r2SCAN meta-GGA gives tetragonal ZnAl3Mn4 (I4/mmm, No. 139) an atomic volume of 13.6 A^3/atom.
r2SCAN meta-GGA gives Na substituting for In in rock-salt InSe (Fm-3m) (1 in 16) a lattice parameter a of 5.844 angstrom, an avg. dopant–NN distance (6 neighbors) of 2.944 angstrom and a ΔV_atom/V_atom of -1.041 %.
r2SCAN meta-GGA gives the (100) surface of WMo (P4/nmm) (6.7 Å film) a mean density of states in a window of roughly ±0.2 eV centred on E_F of 0.800 states/eV per atom.
HSE06 hybrid DFT gives tetragonal ZnIr3Ru2(110) surface (P4/mmm, No. 123) (3.8 Å film) a mean density of states in a window of roughly ±0.2 eV centred on E_F of 1.041 states/eV per atom.